{"formula": "amorphous Al2O3 with 7.2 F per nm²", "case": "Cl atom (bonded to H, and to Al of the surface; donating an H bond to F) of intact adsorbed HCl, coverage 0.90 per nm²", "xc": "r2SCAN+rVV10", "remark": "one small patch, and a learned potential made the glass; the surface is metastable, as it has a lower form; a bond of the surface opens", "r(Cl-H) [Å]": 1.36, "Cl–Al bond length to the surface [Å]": 2.48, "H···F hydrogen-bond length (as donor) [Å]": 1.54, "height above the topmost non-hydrogen atom of the adsorbate-free surface [Å]": 0.6}